Simulation summary

We ran r2SCAN+rVV10 on (cyclopentadienyl)tris(dimethylamido)hafnium adsorbed on a full inhibitor layer of C6H6 (bound by C6H6 → C6H6*; 2.5 per nm²), less one molecule per cell, on clean ruthenium (0001) surface (surface cell area 1.57 nm²) (remark: not checked against measurements) and found that its molecular ΔE_ads (negative for binding) is -1.54 eV.

When the silver-vacancy pair (Ag_Zn–v_O) in wurtzite zinc(II) oxide (defect charge of -1) is calculated with r2SCAN (remark: such values missed their lab check, which had only other elements), the average change in zinc 2p binding energy from its perfect-crystal value for 3 atoms 2.1 Å from the defect center (initial-state approximation) is 0.37 eV, the Zn 2p EB(defective) − EB(pristine) in the initial-state picture for an atom 3.1 Å from the defect centre is -0.45 eV, the Zn 2p EB(defective) − EB(pristine) in the initial-state picture for an atom 3.5 Å from the defect centre is -0.48 eV, the average change in zinc 2p binding energy from its perfect-crystal value for 2 atoms 4.0 Å from the defect center (initial-state approximation) is -0.48 eV and the average change in zinc 2p binding energy from its perfect-crystal value for 2 atoms 4.3 Å from the defect center (initial-state approximation) is -0.48 eV.

We ran r2SCAN+rVV10 on the reaction O-H* + O-Hf(NEt2)3* → (O)2Hf(NEt2)2* + HNEt2 (later ligand exchange; following O-H* + Hf(NEt2)4 → O-Hf(NEt2)3* + HNEt2; the grafted Hf is bonded to two O of the surface) on hydroxylated m-HfO2(-111) (2.3 terminal OH nm⁻², 2.3 bridging OH nm⁻²) (1.31 nm² supercell) and found that its transition-state Bader charge of the reacting O atom is -1.31 e, its transition-state Bader charge of the reacting H atom is 0.56 e and its transition-state Bader charge of the reacting N atom is -1.23 e.

When silicon-site nickel in sinoite (disilicon dinitride oxide) (lowest-energy structure taken separately for each charge) is calculated with DD-r2SCAN (remark: the supercell may bias an open shell's anisotropy; not checked against measurements), the slope of defect formation energy vs. (001) biaxial tensile strain, charge state -2, Fermi level at VBM is -248 meV/% and the formation energy strain slope, uniaxial tension ∥ [100], q = -2, EF − E_VBM = 0 is -143 meV/%.